Computed values

| crystal | system | functional | shortest bond length Rh-Rh [Å] | longest bond length Rh-Rh [Å] | bond length Rh-N (to the adsorbate) [Å] |
|---|---|---|---|---|---|
| Rh(111) (clean surface) | surface Rh atom (bonded to 9 Rh, and to N of the adsorbate; 0.1 Å above the adsorbate-free surface's top heavy atom; one of 3 alike) beside intact adsorbed benzotriazole, adsorbate coverage of 1.01 per nm² | r2SCAN+rVV10 | 2.66 | 2.75 | 2.22 |